Calculated properties

r²SCAN run on LaNiSn (Pnma) finished: shear modulus = 32 GPa, Young's modulus = 84 GPa
r²SCAN run on ThIr2Si2 (P4/nmm) finished: shear modulus = 92 GPa, Young's modulus = 240 GPa
r2SCAN+rVV10 run on K2O2 (Cmce) finished: shear modulus = 16 GPa, Young's modulus = 43 GPa
r²SCAN run on orthorhombic ScPtGe (Pnma) finished: shear modulus = 52.9 GPa, Young's modulus = 142 GPa
PBE run on orthorhombic GdAlO3 finished: shear modulus = 107.8 GPa, Young's modulus = 270 GPa [experimental value: shear modulus = 120 GPa (perovskite, isotropic aggregate value)]
r²SCAN run on TaNbOs (I4mm) finished: shear modulus = 94 GPa, Young's modulus = 253 GPa
r2SCAN+U run on orthorhombic Ce3AcTe2F8 (Pmc2_1) finished: shear modulus = 40 GPa, Young's modulus = 104 GPa
PBE run on CrB-type VB (Cmcm) finished: shear modulus = 233.7 GPa, Young's modulus = 545 GPa